Calculated properties

[PBEsol + Landauer transport] Σ5 (001) twist grain boundary in bcc Mo (remark: the same calculation in r2SCAN missed its lab check): ASR (area-specific resistance) = 1.07 fΩ m², average reflection probability R = 57.7 %, area-normalized Landauer conductance = 0.5391 ×10¹⁵ S/m²
[r2SCAN] (11-26)[1-100] symmetric tilt grain boundary of hcp Ru (remark: this method missed its lab check): EGB = 1.918 J m-2, Vxs/A = 0.27 Å
[HSE06 on r2SCAN geometries] low-density a-InGaZnO4 (ρ = 4.75 g/cm³), Zn atom (bonded to 4 O; 3.39 Å from the defect) at an O vacancy holding one H (charge +1; as H on metal; the missing O was bonded to 3 In; nearest metals In at 1.9 Å, In at 2.1 Å, In at 2.1 Å, Zn at 3.2 Å and Zn at 3.4 Å) (remark: such values missed their lab check; a learned potential made the glass): zinc-67 quadrupolar coupling C_Q = -6.1 MHz
[RPBE ΔSCF on r2SCAN+rVV10 geometries] Ir(111), with a quarter layer of O in fcc hollows (2×2), Cl atom (in Cl2Si; bonded to Si, and to Ir of the surface) of reacted SiHCl3 (split into Cl2Si (on Ir and O), H (on O) and Cl (on Ir)), coverage 0.98 per nm² (remark: its lab check passed, but had no case like this; other products may be lower): Cl 2p3/2 core-level binding energy relative to EF (calibrated against one experimental peak) = 198.96 eV
[r2SCAN+rVV10] hydroxylated α-cristobalite SiO2(101) (single silanols, 4.9 OH/nm²), band of the antisymmetric In-C stretch of CH3 bonded to In (one mode per cell) at the reacting site after the step O-H* + InMe3 → O-InMe2* + CH4, 1.6 nm² cell (remark: not checked against measurements; the product may have lower forms): per-cell infrared absorption intensity for light polarized normal to the surface = 0.5 km/mol
[PBEsol (partly with r2SCAN force constants) + T-matrix and Boltzmann transport] diamond cubic elemental silicon, rhenium substitutional (ReSi), charge -1, no free-carrier scattering, 1e20 defects/cm³ (remark: the same calculation in r2SCAN missed its lab check on dopants that give free carriers; from a small supercell, whose images affect the defect strongly): average inverse relaxation time for phonon-defect scattering at 1 THz = 1.6 ns⁻¹, average inverse relaxation time for phonon-defect scattering at 1.5 THz = 20 ns⁻¹, average inverse relaxation time for phonon-defect scattering at 2 THz = 510 ns⁻¹, average inverse relaxation time for phonon-defect scattering at 3 THz = 85 ns⁻¹, average inverse relaxation time for phonon-defect scattering at 4 THz = 110 ns⁻¹, average inverse relaxation time for phonon-defect scattering at 6 THz = 89 ns⁻¹
[RPBE] D022 niobium trialuminide, D022 structure: lattice parameter a = 3.8758 Å, c lattice constant = 8.6829 Å [expt.: a = 3.841, c = 8.641 Å]
[binary-encounter-Bethe (BEB) theory on Hartree-Fock orbitals with an ωB97M-V threshold] gaseous PtOCl2, name: dichlorooxoplatinum (remark: not checked against measurements; its ionization threshold is unsure; Hartree-Fock's electronic state may differ from DFT's; a ground state's spin is unsure): total EI cross section (12 eV) = 0.0741 Å², total EI cross section (15 eV) = 1.07 Å², total EI cross section (20 eV) = 3.54 Å², total EI cross section (30 eV) = 7.29 Å², total EI cross section (50 eV) = 10.6 Å², total EI cross section (70 eV) = 11.5 Å²